With r2SCAN, we obtain for Ca<sub>2</sub>CdPBi (Cmc2<sub>1</sub>, no. 36) (-0.75% uniaxial strain parallel to [100]) an energy relative to the unstrained structure of 0.456 meV atom⁻¹ and a longitudinal stress in uniaxial tension (+) or compression (−) of -0.653 GPa. With GAM, we obtain for Sn<sub>5</sub>STe<sub>4</sub> (R-3m, no. 166) (+2% biaxial strain in (10-10), no Poisson relaxation) an energy relative to the unstrained structure of -1.821 meV atom⁻¹ and an average in-plane stress (σ<sub>xx</sub> + σ<sub>yy</sub>)/2 (tensile > 0) of 0.686 GPa. With SevenNet-l3i5 (machine-learned potential), we obtain for HgZn<sub>4</sub>S<sub>2</sub>Se<sub>3</sub> (R3m, no. 160) (-1.6% (10-10) biaxial strain) an energy relative to the unstrained structure of 3.431 meV atom⁻¹ and an average in-plane stress (σ<sub>xx</sub> + σ<sub>yy</sub>)/2 (tensile > 0) of -1.471 GPa. With PBEsol, we obtain for La<sub>2</sub>Cu<sub>2</sub>O<sub>5</sub> (Pbam, no. 55) (-2.4% (001) biaxial strain) (remark: doubtful) an energy relative to the unstrained structure of 11.85 meV atom⁻¹. With SevenNet-0 (machine-learned potential), we obtain for Pd3Si4 (C2/m) (+3% biaxial strain in the (100) plane) an energy relative to the unstrained structure of 9.318 meV atom⁻¹ and an average in-plane stress (σ<sub>xx</sub> + σ<sub>yy</sub>)/2 (tensile > 0) of 3.089 GPa. With MEAM (force field), we obtain for CrMn<sub>3</sub>Ni<sub>2</sub> (Amm2, no. 38) (+2.4% biaxial strain in (001), no Poisson relaxation) an energy relative to the unstrained structure of 13.87 meV atom⁻¹ and an average in-plane stress (σ<sub>xx</sub> + σ<sub>yy</sub>)/2 (tensile > 0) of 7.307 GPa. Calculations on Sn<sub>4</sub>Ge<sub>2</sub>Se<sub>3</sub>Te<sub>3</sub> (P2/m, no. 10) (+1% (001) biaxial strain) with LDA yield an energy relative to the unstrained structure of 1.430 meV atom⁻¹ and an average in-plane stress (σ<sub>xx</sub> + σ<sub>yy</sub>)/2 (tensile > 0) of 0.857 GPa. Calculations on SrCu6F8 (R-3) (+2.25% biaxial strain in the (0001) plane) with r2SCAN yield an energy relative to the unstrained structure of 2.459 meV atom⁻¹ and an average in-plane stress (σ<sub>xx</sub> + σ<sub>yy</sub>)/2 (tensile > 0) of 1.639 GPa. Calculations on 21H-SiC (P3m1, no. 156) (-1.5% (0001) biaxial strain) with PET-OMAD-S (machine-learned potential) yield an energy relative to the unstrained structure of 8.522 meV atom⁻¹ and an average in-plane stress (σ<sub>xx</sub> + σ<sub>yy</sub>)/2 (tensile > 0) of -9.014 GPa. Calculations on cubic TiS<sub>2</sub> (Fd-3m, no. 227) (+2.25% [001]/[110] shear strain) with PET-MAD-S 1.6 (machine-learned potential) yield an energy relative to the unstrained structure of 1.280 meV atom⁻¹ and a stress in shear of 0.920 GPa. With PBEsol, we obtain for Cd<sub>6</sub>S<sub>2</sub>SeTe<sub>3</sub> (P3m1, no. 156) (-1% uniaxial strain parallel to [0001]) an energy relative to the unstrained structure of 0.610 meV atom⁻¹ and a longitudinal stress in uniaxial tension (+) or compression (−) of -0.566 GPa. With SevenNet-0 (machine-learned potential), we obtain for C54 TiGe2 (Fddd) (+1% uniaxial strain along [100]) an energy relative to the unstrained structure of 0.371 meV atom⁻¹ and a longitudinal stress in uniaxial tension (+) or compression (−) of 0.712 GPa.